Calculated properties

With r²SCAN ΔSCF on r²SCAN+rVV10 geometries, we obtain for an F atom (bonded to Si of the surface; one of 3 alike) of reacted octafluorocyclobutane (split into C4F5 (on N and Si) and 3 × F (on Si)) on bare (0001) β-Si3N4 (adsorbate coverage of 0.67 per nm²) (remark: not checked against measurements; the surface is metastable, as it has a lower form; other products may be lower) a F 1s XPS chemical shift referenced to the F atom bonded to C in the free C4F8 molecule of -3.32 eV, an initial-state contribution to the F 1s core-level shift relative to F bonded to C in gas-phase C4F8 of -1.56 eV and a F 1s BE shift due to final-state effects, referenced to F bound to C in C4F8 vapor of -1.76 eV.

Calculations on the complex formed by fluorine on the carbon site and titanium on the silicon site in 4H-carborundum [P6_3mc, #186] (4H polytype, charge -1, on the C site with 4 Si at 1.89 Å and the Si site with 4 C at 1.89 to 1.90 Å, atom: F with 1 Si at 1.60 Å and 1 Ti at 2.04 Å, part of the defect) with HSE06 ΔSCF on r²SCAN geometries (remark: such values missed their lab check, which had only other elements) yield a F 1s core-level shift with respect to F_C in the +1 charge state of -1.52 eV.

With HSE06 ΔSCF on r²SCAN+rVV10 geometries, we obtain for an F atom (bonded to C) of intact adsorbed CHF3 on bare (001) surface of monoclinic HfO2 (adsorbate coverage of 0.95 per nm²) (remark: not checked against measurements; the surface is metastable, as it has a lower form; a bond of the surface opens) a F 1s XPS chemical shift referenced to the F atom bonded to C in the free CHF3 molecule of 0.64 eV.

With PBEsol ΔSCF on r²SCAN+rVV10 geometries, we obtain for an F atom (bonded to S; F-S 1.57 Å; one of 2 alike) of intact adsorbed SF4 on bare (111)-oriented copper surface (adsorbate coverage of 1.14 per nm²) (remark: not checked against measurements) a ΔE_B(F 1s) + Φ(adsorbate-free surface), relative to gaseous SF4 F bonded to S at 1.56 Å of -3.60 eV.

With PBEsol ΔSCF on r²SCAN+rVV10 geometries, we obtain for an F atom (in F3S; bonded to S; one of 3 alike) of reacted SF4 (split into F3S (on Ru) and F (on Ru)) on (2×2)-O_hcp/Ru(0001) at θ_O = 0.25 (adsorbate coverage of 0.99 per nm²) (remark: not checked against measurements; other products may be lower) a ΔE_B(F 1s) + Φ(adsorbate-free surface), relative to the average over 4 F bonded to S in gaseous SF4 of -2.55 eV.

Calculations on an F atom (bonded to 3 Co of the surface) of reacted CF2 (split into CF (on Co) and F (on Co)) on bare (0001)-oriented cobalt surface (adsorbate coverage of 1.19 per nm²) with RPBE ΔSCF on r²SCAN+rVV10 geometries (remark: not checked against measurements; other products may be lower) yield a ΔBE(F 1s) vs. F bonded to C in CF2(g) (adsorbate-free surface work function Φ added) of -6.82 eV.

With PBEsol ΔSCF on r²SCAN+rVV10 geometries, we obtain for an F atom (bonded to Al of the surface; one of 2 alike) of reacted MoF6 (split into F4Mo (on Al) and 2 × F (on Al)) on bare (111)-oriented aluminum surface (adsorbate coverage of 0.91 per nm²) (remark: not checked against measurements; other products may be lower) a ΔBE(F 1s) vs. F bonded to Mo in MoF6(g) (adsorbate-free surface work function Φ added) of -5.22 eV.

With PBEsol ΔSCF on r²SCAN+rVV10 geometries, we obtain for an F atom (in ClF, which has no bond to the surface; bonded to Cl) of reacted ClF3 (split into ClF (with no bond to the surface) and 2 × F (on Si)) on Si(111) surface with each outermost Si atom capped by one H atom (adsorbate coverage of 0.87 per nm²) (remark: not checked against measurements; other products may be lower; less sure, as electrons probably drifted into a level that the hole pulls down; a charge-transfer final state, so the main line may lie higher) a F 1s binding energy shift with respect to the mean F bonded to Cl in the free ClF3 molecule (3 atoms) of -3.66 eV.

Calculations on an F atom (bonded to C; F-C 1.36 Å) of intact adsorbed hexafluorobutadiene on bare monoclinic ZrO2(-111) (coverage 0.75 per nm²) with r²SCAN ΔSCF on r²SCAN+rVV10 geometries (remark: not checked against measurements; at best metastable, as a reacted form is lower) yield a shift in fluorine 1s binding energy from that of fluorine bonded to carbon at a distance of 1.31 Å in C4F6 vapour of -3.00 eV, an initial-state part of the F 1s shift (relative to F bonded to C in gaseous C4F6, 1.31 Å from its heavy neighbour) of -1.63 eV and a final-state (screening) part of the F 1s shift (relative to F bonded to C in gaseous C4F6, 1.31 Å from its heavy neighbour) of -1.37 eV.

With HSE06 ΔSCF on r²SCAN geometries, we obtain for the complex formed by fluorine on the sulfur site and phosphorus on the sulfur site in molybdenite (molybdenum(IV) sulfide) [P6_3/mmc, #194] (2H polytype, at the measured lattice, charge 0, atom: F with 3 Mo at 2.20 to 2.23 Å and 1 S at 2.80 Å, part of the defect) (remark: such values missed their lab check, which had only other elements) a F 1s core-level shift with respect to F_S in the -1 charge state of 2.15 eV.

Calculations on an F atom (bonded to C, and to Al of the surface; one of 2 alike) of intact adsorbed hexafluoroacetylacetone (enol) on clean α-Al2O3(0001) (adsorbate coverage of 0.73 per nm²) with HSE06 ΔSCF on r²SCAN+rVV10 geometries (remark: not checked against measurements; at best metastable, as a reacted form is lower; a bond of the surface opens) yield a core-level F 1s binding-energy shift (relative to F bonded to C in gaseous Hhfac, a weighted mean over 4 such atoms) of -0.77 eV.

With CCSD(T) with a fixed core hole on r²SCAN+rVV10 geometries, we obtain for an F atom (bonded to C; one of 2 alike) of gaseous carbonyl fluoride (COF2) (molecule in vacuo) a F 1s XPS chemical shift referenced to the F atom bonded to H in the free HF molecule of 1.25 eV.

With PBEsol ΔSCF on r²SCAN+rVV10 geometries, we obtain for an F atom (bonded to Mo; F-Mo 1.83 Å; one of 2 alike) of intact adsorbed MoF6 on (010) β-Ga2O3 hydroxylated to 5.8 bridging and 5.8 terminal OH/nm² (adsorbate coverage of 0.73 per nm²) (remark: not checked against measurements; at best metastable, as a reacted form is lower; a bond of the surface opens; less sure, as electrons probably drifted into a level that the hole pulls down) a F 1s XPS chemical shift referenced to the F atom bonded to Mo in the free MoF6 molecule of -2.55 eV.

With PBEsol ΔSCF on r²SCAN+rVV10 geometries, we obtain for an F atom (bonded to C; F-C 1.40 Å; one of 2 alike) of intact adsorbed hexafluorobutadiene on bare GaAs (110) substrate (adsorbate coverage of 0.74 per nm²) (remark: not checked against measurements) a F 1s chemical shift referenced to F bonded to C in gas-phase C4F6 (F–C 1.31 Å) of -3.91 eV.

Calculations on an F atom (bonded to C; F-C 1.34 Å; one of 6 alike) of intact adsorbed octafluorocyclobutane on bare AlN(10-10) (coverage 1.08 per nm²) with PBEsol ΔSCF on r²SCAN+rVV10 geometries (remark: not checked against measurements; less sure, as electrons probably drifted into a level that the hole pulls down) yield a F 1s XPS chemical shift referenced to the F atom bonded to C in the free C4F8 molecule of -0.60 eV.

With r²SCAN ΔSCF on r²SCAN+rVV10 geometries, we obtain for an F atom (bonded to Si of the surface; one of 2 alike) of reacted SF4 (split into F2S (on Ni) and 2 × F (on Si)) on pristine NiSi(010) in the Pnma setting with b as the smallest lattice parameter (adsorbate coverage of 0.89 per nm²) (remark: not checked against measurements; the thin slab distorts; the surface is metastable, as it has a lower form; other products may be lower) a ΔE_B(F 1s) + Φ(adsorbate-free surface), relative to the average over 4 F bonded to S in gaseous SF4 of -4.22 eV, an initial-state part of the F 1s shift (relative to F bonded to S in gaseous SF4, a mean over 4 such atoms, after adding the adsorbate-free surface's work function) of -1.65 eV and a final-state (screening) part of the F 1s shift (relative to F bonded to S in gaseous SF4, a mean over 4 such atoms, after adding the adsorbate-free surface's work function) of -2.57 eV.

With r²SCAN ΔSCF on r²SCAN+rVV10 geometries, we obtain for an F atom (in ClF, which has no bond to the surface; bonded to Cl) of reacted ClF3 (split into ClF (with no bond to the surface), CH3F (with CH3 from the slab, with no bond to the surface) and F (on Si)) on α-cristobalite SiO2(101) surface with 4.9 Si-CH3 groups per nm² (adsorbate coverage of 0.61 per nm²) (remark: not checked against measurements; other products may be lower; less sure, as electrons probably drifted into a level that the hole pulls down) a F 1s binding energy shift with respect to the mean F bonded to Cl in the free ClF3 molecule (3 atoms) of -1.01 eV and a final-state part of the F 1s XPS binding-energy shift relative to F bonded to Cl in isolated ClF3, mean over 3 such atoms of -0.74 eV.

With PBEsol ΔSCF on r²SCAN geometries, we obtain for the complex formed by oxygen on the fluorine site and a fluorine interstitial in CaF2 (calcium difluoride) [Fm-3m, #225] (charge 0, atom: F with 1 O at 1.48 Å and 3 Ca at 2.46 to 2.47 Å, part of the defect) (remark: such values missed their lab check, which had only other elements; the ground state's spin is unsure; less sure, as charge may have moved towards the hole) a binding-energy shift of the F 1s photoemission peak from its position in the defect-free material of 2.29 eV.

With RPBE ΔSCF on r²SCAN+rVV10 geometries, we obtain for an F atom (in F4Mo; bonded to Mo, and to Ta of the surface; one of 2 alike) of reacted MoF6 (split into F4Mo (on Ta) and 2 × F (on Ta)) on bare θ-TaN(0001), ending in Ta (adsorbate coverage of 1.12 per nm²) (remark: not checked against measurements; the surface is metastable, as it has a lower form; other products may be lower) a ΔBE(F 1s) vs. F bonded to Mo in MoF6(g) (adsorbate-free surface work function Φ added) of -2.97 eV.

With PBEsol ΔSCF on r²SCAN+rVV10 geometries, we obtain for an F atom (bonded to 3 Ta of the surface; one of 5 alike) of reacted SF6 (split into FS (on Ta) and 5 × F (on Ta)) on bare (110)-oriented tantalum surface (adsorbate coverage of 0.81 per nm²) (remark: not checked against measurements; other products may be lower) a ΔBE(F 1s) vs. F bonded to S in SF6(g) (adsorbate-free surface work function Φ added) of -4.36 eV.

Calculations on an F atom (bonded to C; one of 6 alike) of intact adsorbed hexafluoroacetylacetone (enol) on bare Ir(111) (coverage 0.98 per nm²) with r²SCAN ΔSCF on r²SCAN+rVV10 geometries (remark: not checked against measurements) yield a core-level F 1s binding-energy shift (relative to F bonded to C in gaseous Hhfac, a mean over 6 such atoms, after adding the adsorbate-free surface's work function) of -2.03 eV, an initial-state part of the F 1s shift (relative to F bonded to C in gaseous Hhfac, a mean over 6 such atoms, after adding the adsorbate-free surface's work function) of -0.18 eV and a final-state (screening) part of the F 1s shift (relative to F bonded to C in gaseous Hhfac, a mean over 6 such atoms, after adding the adsorbate-free surface's work function) of -1.85 eV.

With HSE06 ΔSCF on r²SCAN+rVV10 geometries, we obtain for an F atom (bonded to Mo, and to 2 La of the surface; one of 2 alike) of intact adsorbed MoF6 on clean h-La2O3(0001) surface (adsorbate coverage of 0.83 per nm²) (remark: not checked against measurements; partly dissociated, with a bond stretched by over 18%; at best metastable, as a reacted form is lower; a bond of the surface opens; a little less sure, as it converged slowly) a F 1s XPS chemical shift referenced to the F atom bonded to Mo in the free MoF6 molecule of -4.10 eV.

With HSE06 ΔSCF on r²SCAN+rVV10 geometries, we obtain for an F atom (bonded to Si; one of 4 alike) of intact adsorbed SiF4 on hydroxylated w-ZnO(0001) with a bridging OH coverage of 5.6 nm⁻² (adsorbate coverage of 0.92 per nm²) (remark: not checked against measurements; the slab has an unscreened polarization field; a bond of the surface opens) a F 1s XPS chemical shift referenced to the F atom bonded to Si in the free SiF4 molecule of -4.60 eV.

Calculations on an F atom (bonded to C; one of 7 alike) of intact adsorbed octafluorocyclobutane on bare anatase TiO2(101) (coverage 0.86 per nm²) with r²SCAN ΔSCF on r²SCAN+rVV10 geometries (remark: not checked against measurements) yield a F 1s XPS chemical shift referenced to the F atom bonded to C in the free C4F8 molecule of -0.51 eV, an initial-state contribution to the F 1s core-level shift relative to F bonded to C in gas-phase C4F8 of 0.23 eV and a F 1s BE shift due to final-state effects, referenced to F bound to C in C4F8 vapor of -0.74 eV.

Calculations on an F atom (in HF, which has no bond to the surface; bonded to H; donating an H bond to O) of reacted ClF3 (split into Cl (on Ti), 2 × F (on Ti) and HF (with H from the slab, with no bond to the surface)) on O-terminated TiN(111) (1 ML of O on the sites of the next N layer, with H on one third of the O atoms) (adsorbate coverage of 1.08 per nm²) with r²SCAN ΔSCF on r²SCAN+rVV10 geometries (remark: not checked against measurements; an idealized termination; other products may be lower) yield a ΔE_B(F 1s) + Φ(adsorbate-free surface), relative to the average over 3 F bonded to Cl in gaseous ClF3 of -4.13 eV, an initial-state part of the F 1s shift (relative to F bonded to Cl in gaseous ClF3, a mean over 3 such atoms, after adding the adsorbate-free surface's work function) of -4.11 eV and a final-state (screening) part of the F 1s shift (relative to F bonded to Cl in gaseous ClF3, a mean over 3 such atoms, after adding the adsorbate-free surface's work function) of -0.02 eV.